{"formula": "Ag2MgSSe3Si", "sg": "Cm", "xc": "r²SCAN", "u_rms(Ag) along a at 298 K [Å]": 0.210, "root-mean-square displacement of silver atoms along b at 298 K [Å]": 0.207, "r.m.s. amplitude of thermal vibration of Ag along the c-axis at T = 298 K [Å]": 0.178, "u_rms(Mg) along a at 298 K [Å]": 0.130, "root-mean-square displacement of magnesium atoms along b at 298 K [Å]": 0.132, "r.m.s. amplitude of thermal vibration of Mg along the c-axis at T = 298 K [Å]": 0.147}
{"formula": "BiLaO8V2", "sg": "I-4m2", "xc": "r²SCAN", "r.m.s. amplitude of thermal vibration of O along the c-axis at T = 298 K [Å]": 0.100, "rms vibrational amplitude of oxygen in a direction perpendicular to c at 298 K [Å]": 0.121}
{"formula": "BaMoO6Sb", "sg": "P312", "xc": "r²SCAN+U", "r.m.s. amplitude of thermal vibration of O along the c-axis at T = 298 K [Å]": 0.102, "rms vibrational amplitude of oxygen in a direction perpendicular to c at 298 K [Å]": 0.100}
{"formula": "MgZn2O3", "sg": "Cc", "xc": "r²SCAN", "u_rms(Mg) along a at 298 K [Å]": 0.081, "root-mean-square displacement of magnesium atoms along b at 298 K [Å]": 0.080, "r.m.s. amplitude of thermal vibration of Mg along the c-axis at T = 298 K [Å]": 0.080, "u_rms(Zn) along a at 298 K [Å]": 0.084, "root-mean-square displacement of zinc atoms along b at 298 K [Å]": 0.084, "r.m.s. amplitude of thermal vibration of Zn along the c-axis at T = 298 K [Å]": 0.085}
{"formula": "Cd3O2S", "sg": "Cc", "xc": "r²SCAN", "u_rms(Cd) along a at 298 K [Å]": 0.127, "root-mean-square displacement of cadmium atoms along b at 298 K [Å]": 0.124, "r.m.s. amplitude of thermal vibration of Cd along the c-axis at T = 298 K [Å]": 0.129, "u_rms(O) along a at 298 K [Å]": 0.114, "root-mean-square displacement of oxygen atoms along b at 298 K [Å]": 0.111, "r.m.s. amplitude of thermal vibration of O along the c-axis at T = 298 K [Å]": 0.115}
{"formula": "Mg4MnTe4S", "sg": "I-4", "xc": "r²SCAN+rVV10", "r.m.s. amplitude of thermal vibration of S along the c-axis at T = 298 K [Å]": 0.119, "rms vibrational amplitude of sulfur in a direction perpendicular to c at 298 K [Å]": 0.117}
{"formula": "GeSe2Sr", "sg": "Pmc21", "xc": "r²SCAN+rVV10", "u_rms(Sr) along a at 298 K [Å]": 0.093, "root-mean-square displacement of strontium atoms along b at 298 K [Å]": 0.094, "r.m.s. amplitude of thermal vibration of Sr along the c-axis at T = 298 K [Å]": 0.116, "u_rms(Ge) along a at 298 K [Å]": 0.115, "root-mean-square displacement of germanium atoms along b at 298 K [Å]": 0.119, "r.m.s. amplitude of thermal vibration of Ge along the c-axis at T = 298 K [Å]": 0.099}
{"formula": "Ca2GaMnS5", "sg": "Cmc21", "xc": "r²SCAN", "u_rms(Ca) along a at 298 K [Å]": 0.090, "root-mean-square displacement of calcium atoms along b at 298 K [Å]": 0.124, "r.m.s. amplitude of thermal vibration of Ca along the c-axis at T = 298 K [Å]": 0.115, "u_rms(Mn) along a at 298 K [Å]": 0.089, "root-mean-square displacement of manganese atoms along b at 298 K [Å]": 0.107, "r.m.s. amplitude of thermal vibration of Mn along the c-axis at T = 298 K [Å]": 0.095}
{"formula": "BaNbVO6", "sg": "P3", "xc": "r²SCAN", "r.m.s. amplitude of thermal vibration of Ba along the c-axis at T = 298 K [Å]": 0.085, "rms vibrational amplitude of barium in a direction perpendicular to c at 298 K [Å]": 0.118, "r.m.s. amplitude of thermal vibration of Nb along the c-axis at T = 298 K [Å]": 0.090, "rms vibrational amplitude of niobium in a direction perpendicular to c at 298 K [Å]": 0.077, "r.m.s. amplitude of thermal vibration of V along the c-axis at T = 298 K [Å]": 0.089, "rms vibrational amplitude of vanadium in a direction perpendicular to c at 298 K [Å]": 0.081}
{"formula": "CuGaSeTe", "sg": "R3m", "xc": "r²SCAN+rVV10", "r.m.s. amplitude of thermal vibration of Cu along the c-axis at T = 298 K [Å]": 0.132, "rms vibrational amplitude of copper in a direction perpendicular to c at 298 K [Å]": 0.125, "r.m.s. amplitude of thermal vibration of Ga along the c-axis at T = 298 K [Å]": 0.108, "rms vibrational amplitude of gallium in a direction perpendicular to c at 298 K [Å]": 0.116, "r.m.s. amplitude of thermal vibration of Te along the c-axis at T = 298 K [Å]": 0.105, "rms vibrational amplitude of tellurium in a direction perpendicular to c at 298 K [Å]": 0.111}
{"formula": "Ge2K2O6Zn", "sg": "C2221", "xc": "r²SCAN", "u_rms(Ge) along a at 298 K [Å]": 0.098, "root-mean-square displacement of germanium atoms along b at 298 K [Å]": 0.091, "r.m.s. amplitude of thermal vibration of Ge along the c-axis at T = 298 K [Å]": 0.085, "u_rms(O) along a at 298 K [Å]": 0.125, "root-mean-square displacement of oxygen atoms along b at 298 K [Å]": 0.124, "r.m.s. amplitude of thermal vibration of O along the c-axis at T = 298 K [Å]": 0.125}
{"formula": "Mg2ZnS3", "sg": "Cc", "xc": "r²SCAN", "u_rms(S) along a at 298 K [Å]": 0.100, "root-mean-square displacement of sulfur atoms along b at 298 K [Å]": 0.099, "r.m.s. amplitude of thermal vibration of S along the c-axis at T = 298 K [Å]": 0.100}
{"formula": "Ag2BaSSe3Sn", "sg": "P1", "xc": "r²SCAN+rVV10", "u_rms(Sn) along a at 298 K [Å]": 0.112, "root-mean-square displacement of tin atoms along b at 298 K [Å]": 0.109, "r.m.s. amplitude of thermal vibration of Sn along the c-axis at T = 298 K [Å]": 0.109, "u_rms(Se) along a at 298 K [Å]": 0.123, "root-mean-square displacement of selenium atoms along b at 298 K [Å]": 0.125, "r.m.s. amplitude of thermal vibration of Se along the c-axis at T = 298 K [Å]": 0.123}
{"formula": "Sr2ZnRhO6", "sg": "P21/c", "xc": "r²SCAN", "u_rms(Sr) along a at 298 K [Å]": 0.090, "root-mean-square displacement of strontium atoms along b at 298 K [Å]": 0.093, "r.m.s. amplitude of thermal vibration of Sr along the c-axis at T = 298 K [Å]": 0.088, "u_rms(Zn) along a at 298 K [Å]": 0.076, "root-mean-square displacement of zinc atoms along b at 298 K [Å]": 0.076, "r.m.s. amplitude of thermal vibration of Zn along the c-axis at T = 298 K [Å]": 0.076}
{"formula": "Ca2MoO5", "sg": "C2", "xc": "r²SCAN", "u_rms(O) along a at 298 K [Å]": 0.094, "root-mean-square displacement of oxygen atoms along b at 298 K [Å]": 0.118, "r.m.s. amplitude of thermal vibration of O along the c-axis at T = 298 K [Å]": 0.097}
{"formula": "As2PtSi3", "sg": "P1", "xc": "r²SCAN", "u_rms(As) along a at 298 K [Å]": 0.069, "root-mean-square displacement of arsenic atoms along b at 298 K [Å]": 0.065, "r.m.s. amplitude of thermal vibration of As along the c-axis at T = 298 K [Å]": 0.068}
{"formula": "AsO3Sr", "sg": "P1", "xc": "r²SCAN", "u_rms(Sr) along a at 298 K [Å]": 0.121, "root-mean-square displacement of strontium atoms along b at 298 K [Å]": 0.120, "r.m.s. amplitude of thermal vibration of Sr along the c-axis at T = 298 K [Å]": 0.096, "u_rms(As) along a at 298 K [Å]": 0.108, "root-mean-square displacement of arsenic atoms along b at 298 K [Å]": 0.102, "r.m.s. amplitude of thermal vibration of As along the c-axis at T = 298 K [Å]": 0.101}
{"formula": "N4SrWZn2", "sg": "I-42m", "xc": "r²SCAN", "r.m.s. amplitude of thermal vibration of Sr along the c-axis at T = 298 K [Å]": 0.115, "rms vibrational amplitude of strontium in a direction perpendicular to c at 298 K [Å]": 0.077, "r.m.s. amplitude of thermal vibration of Zn along the c-axis at T = 298 K [Å]": 0.093, "rms vibrational amplitude of zinc in a direction perpendicular to c at 298 K [Å]": 0.082, "r.m.s. amplitude of thermal vibration of W along the c-axis at T = 298 K [Å]": 0.072, "rms vibrational amplitude of tungsten in a direction perpendicular to c at 298 K [Å]": 0.057}
{"formula": "O4TiV", "sg": "Pmn21", "xc": "r²SCAN+U", "u_rms(Ti) along a at 298 K [Å]": 0.066, "root-mean-square displacement of titanium atoms along b at 298 K [Å]": 0.060, "r.m.s. amplitude of thermal vibration of Ti along the c-axis at T = 298 K [Å]": 0.067, "u_rms(V) along a at 298 K [Å]": 0.063, "root-mean-square displacement of vanadium atoms along b at 298 K [Å]": 0.060, "r.m.s. amplitude of thermal vibration of V along the c-axis at T = 298 K [Å]": 0.061}
{"formula": "ZnMnSeS", "sg": "R3m", "xc": "r²SCAN", "r.m.s. amplitude of thermal vibration of S along the c-axis at T = 298 K [Å]": 0.110, "rms vibrational amplitude of sulfur in a direction perpendicular to c at 298 K [Å]": 0.110}
{"formula": "MgO6W2", "sg": "Pmn21", "xc": "r²SCAN+U", "u_rms(Mg) along a at 298 K [Å]": 0.086, "root-mean-square displacement of magnesium atoms along b at 298 K [Å]": 0.081, "r.m.s. amplitude of thermal vibration of Mg along the c-axis at T = 298 K [Å]": 0.080, "u_rms(W) along a at 298 K [Å]": 0.053, "root-mean-square displacement of tungsten atoms along b at 298 K [Å]": 0.052, "r.m.s. amplitude of thermal vibration of W along the c-axis at T = 298 K [Å]": 0.055}
{"formula": "rhabdophane-type CeO4P", "xc": "r²SCAN+U", "r.m.s. amplitude of thermal vibration of Ce along the c-axis at T = 298 K [Å]": 0.067, "rms vibrational amplitude of cerium in a direction perpendicular to c at 298 K [Å]": 0.079, "r.m.s. amplitude of thermal vibration of P along the c-axis at T = 298 K [Å]": 0.062, "rms vibrational amplitude of phosphorus in a direction perpendicular to c at 298 K [Å]": 0.085, "r.m.s. amplitude of thermal vibration of O along the c-axis at T = 298 K [Å]": 0.087, "rms vibrational amplitude of oxygen in a direction perpendicular to c at 298 K [Å]": 0.110}
{"formula": "Ag2AsCuS4", "sg": "I-4", "xc": "r²SCAN", "r.m.s. amplitude of thermal vibration of Ag along the c-axis at T = 298 K [Å]": 0.189, "rms vibrational amplitude of silver in a direction perpendicular to c at 298 K [Å]": 0.186, "r.m.s. amplitude of thermal vibration of Cu along the c-axis at T = 298 K [Å]": 0.136, "rms vibrational amplitude of copper in a direction perpendicular to c at 298 K [Å]": 0.155, "r.m.s. amplitude of thermal vibration of As along the c-axis at T = 298 K [Å]": 0.097, "rms vibrational amplitude of arsenic in a direction perpendicular to c at 298 K [Å]": 0.097}
{"formula": "CuMnSTe", "sg": "R3m", "xc": "r²SCAN", "r.m.s. amplitude of thermal vibration of Cu along the c-axis at T = 298 K [Å]": 0.135, "rms vibrational amplitude of copper in a direction perpendicular to c at 298 K [Å]": 0.136, "r.m.s. amplitude of thermal vibration of Mn along the c-axis at T = 298 K [Å]": 0.137, "rms vibrational amplitude of manganese in a direction perpendicular to c at 298 K [Å]": 0.124, "r.m.s. amplitude of thermal vibration of Te along the c-axis at T = 298 K [Å]": 0.122, "rms vibrational amplitude of tellurium in a direction perpendicular to c at 298 K [Å]": 0.120}
{"formula": "Ag2CuInS4", "sg": "I-4", "xc": "r²SCAN", "r.m.s. amplitude of thermal vibration of Ag along the c-axis at T = 298 K [Å]": 0.166, "rms vibrational amplitude of silver in a direction perpendicular to c at 298 K [Å]": 0.146, "r.m.s. amplitude of thermal vibration of Cu along the c-axis at T = 298 K [Å]": 0.138, "rms vibrational amplitude of copper in a direction perpendicular to c at 298 K [Å]": 0.129, "r.m.s. amplitude of thermal vibration of In along the c-axis at T = 298 K [Å]": 0.135, "rms vibrational amplitude of indium in a direction perpendicular to c at 298 K [Å]": 0.129}
{"formula": "Cu2CdGeTeSe3", "sg": "Cm", "xc": "r²SCAN+rVV10", "u_rms(Cu) along a at 298 K [Å]": 0.136, "root-mean-square displacement of copper atoms along b at 298 K [Å]": 0.135, "r.m.s. amplitude of thermal vibration of Cu along the c-axis at T = 298 K [Å]": 0.140, "u_rms(Cd) along a at 298 K [Å]": 0.129, "root-mean-square displacement of cadmium atoms along b at 298 K [Å]": 0.132, "r.m.s. amplitude of thermal vibration of Cd along the c-axis at T = 298 K [Å]": 0.137}
{"formula": "NaC2O3N2H3", "sg": "P21/m", "xc": "r²SCAN", "u_rms(O) along a at 298 K [Å]": 0.122, "root-mean-square displacement of oxygen atoms along b at 298 K [Å]": 0.190, "r.m.s. amplitude of thermal vibration of O along the c-axis at T = 298 K [Å]": 0.106, "u_rms(N) along a at 298 K [Å]": 0.123, "root-mean-square displacement of nitrogen atoms along b at 298 K [Å]": 0.161, "r.m.s. amplitude of thermal vibration of N along the c-axis at T = 298 K [Å]": 0.096}
{"formula": "TlVO2(SO4)·3H2O", "sg": "P21", "xc": "r²SCAN", "u_rms(Tl) along a at 298 K [Å]": 0.140, "root-mean-square displacement of thallium atoms along b at 298 K [Å]": 0.163, "r.m.s. amplitude of thermal vibration of Tl along the c-axis at T = 298 K [Å]": 0.149, "u_rms(V) along a at 298 K [Å]": 0.082, "root-mean-square displacement of vanadium atoms along b at 298 K [Å]": 0.106, "r.m.s. amplitude of thermal vibration of V along the c-axis at T = 298 K [Å]": 0.110}
{"formula": "AlBa2InSe5", "sg": "Cmc21", "xc": "r²SCAN+rVV10", "u_rms(Ba) along a at 298 K [Å]": 0.094, "root-mean-square displacement of barium atoms along b at 298 K [Å]": 0.125, "r.m.s. amplitude of thermal vibration of Ba along the c-axis at T = 298 K [Å]": 0.120, "u_rms(In) along a at 298 K [Å]": 0.100, "root-mean-square displacement of indium atoms along b at 298 K [Å]": 0.150, "r.m.s. amplitude of thermal vibration of In along the c-axis at T = 298 K [Å]": 0.119}
{"formula": "FGeO3P", "sg": "P21/c", "xc": "r²SCAN+rVV10", "u_rms(Ge) along a at 298 K [Å]": 0.113, "root-mean-square displacement of germanium atoms along b at 298 K [Å]": 0.123, "r.m.s. amplitude of thermal vibration of Ge along the c-axis at T = 298 K [Å]": 0.111, "u_rms(P) along a at 298 K [Å]": 0.092, "root-mean-square displacement of phosphorus atoms along b at 298 K [Å]": 0.103, "r.m.s. amplitude of thermal vibration of P along the c-axis at T = 298 K [Å]": 0.110}
{"formula": "O2Si", "sg": "P21/c", "xc": "r²SCAN", "u_rms(Si) along a at 298 K [Å]": 0.089, "root-mean-square displacement of silicon atoms along b at 298 K [Å]": 0.094, "r.m.s. amplitude of thermal vibration of Si along the c-axis at T = 298 K [Å]": 0.092, "u_rms(O) along a at 298 K [Å]": 0.121, "root-mean-square displacement of oxygen atoms along b at 298 K [Å]": 0.142, "r.m.s. amplitude of thermal vibration of O along the c-axis at T = 298 K [Å]": 0.131}
{"formula": "Ta2O5", "sg": "C2/m", "xc": "r²SCAN", "u_rms(Ta) along a at 298 K [Å]": 0.059, "root-mean-square displacement of tantalum atoms along b at 298 K [Å]": 0.060, "r.m.s. amplitude of thermal vibration of Ta along the c-axis at T = 298 K [Å]": 0.052, "u_rms(O) along a at 298 K [Å]": 0.087, "root-mean-square displacement of oxygen atoms along b at 298 K [Å]": 0.101, "r.m.s. amplitude of thermal vibration of O along the c-axis at T = 298 K [Å]": 0.081}